[r2SCAN+rVV10 with HSE06 band edges] WTe2 on Mo0.75W0.25Te2 (remark: this method failed a lab check: barrier for holes): band offset VBM(Mo0.75W0.25Te2) − VBM(WTe2) = -0.255 eV
[r2SCAN+rVV10 with HSE06 band edges] 1L-HfS3/1L-WSi2N4 (remark: this method failed a lab check: barrier for holes): band offset VBM(WSi2N4) − VBM(HfS3) = 0.868 eV
[r2SCAN+rVV10 with HSE06 band edges] 1L-SiH/1L-WSi2N4 (remark: this method failed a lab check: barrier for holes): band offset VBM(WSi2N4) − VBM(SiH) = -0.099 eV
[r2SCAN+rVV10 with HSE06 band edges] 1L-PtSeS/1L-MoSe2 (remark: this method failed a lab check: barrier for holes): band offset VBM(MoSe2) − VBM(PtSeS) = 0.983 eV
[r2SCAN+rVV10 with HSE06 band edges] 1L-Mo0.75W0.25S2/1L-MoTe2 (remark: this method failed a lab check: barrier for holes): band offset VBM(MoTe2) − VBM(Mo0.75W0.25S2) = 1.007 eV
[r2SCAN+rVV10 with HSE06 band edges] 1L-ZrNBr/1L-BiI3 (remark: this method failed a lab check: barrier for holes): band offset VBM(BiI3) − VBM(ZrNBr) = 0.196 eV
[r2SCAN+rVV10 with HSE06 band edges] 1L-WTeSe/1L-Mo0.5W0.5Te2 (remark: this method failed a lab check: barrier for holes): band offset VBM(Mo0.5W0.5Te2) − VBM(WTeSe) = 0.438 eV
[r2SCAN+rVV10 with HSE06 band edges] 1L-MoSe2/1L-WS2 (remark: this method failed a lab check: barrier for holes): band offset VBM(WS2) − VBM(MoSe2) = -0.224 eV
[r2SCAN+rVV10 with HSE06 band edges] 1L-SnS/1L-ZrNBr (remark: this method failed a lab check: barrier for holes): band offset VBM(ZrNBr) − VBM(SnS) = -1.939 eV
[r2SCAN+rVV10 with HSE06 band edges] 1L-MoSeS/1L-HfS2 (remark: this method failed a lab check: barrier for holes): band offset VBM(HfS2) − VBM(MoSeS) = -0.573 eV
[r2SCAN+rVV10 with HSE06 band edges] HfSSe on WTeS (remark: this method failed a lab check: barrier for holes): band offset VBM(WTeS) − VBM(HfSSe) = 0.164 eV
[r2SCAN+rVV10 with HSE06 band edges] 1L-MoSSe/1L-Mo0.5W0.5S2 (remark: this method failed a lab check: barrier for holes): band offset VBM(Mo0.5W0.5S2) − VBM(MoSSe) = -0.451 eV
[r2SCAN+rVV10 with HSE06 band edges] SnS2 on GeH (remark: unreliable, as it has next to no gap; this method failed a lab check: barrier for holes): band offset VBM(GeH) − VBM(SnS2) = 2.281 eV
[r2SCAN+rVV10 with HSE06 band edges] 1L-Mo0.75W0.25Te2/1L-WTeS (remark: this method failed a lab check: barrier for holes): band offset VBM(WTeS) − VBM(Mo0.75W0.25Te2) = -0.946 eV
[r2SCAN+rVV10 with HSE06 band edges] ZrNBr on PtSSe (remark: this method failed a lab check: barrier for holes): band offset VBM(PtSSe) − VBM(ZrNBr) = 1.025 eV
[r2SCAN+rVV10 with HSE06 band edges] 1L-arsenene/1L-SnSe (remark: this method failed a lab check: barrier for holes): band offset VBM(SnSe) − VBM(arsenene) = 0.930 eV